Calculated properties

Calculations on Hf₂Si₂TeS (space group P4mm) with DFT-LDA (remark: doubtful: it includes the strain energy of another functional's geometry) yield a mixing energy relative to HfSiS and HfSiTe in the P4/nmm structure of 37.24 meV per atom.